Computed values

We ran HSE on SrO₂ [Cmcm, No. 63] and found that its calculated lowest direct band-gap energy E_dir is 4.842 eV.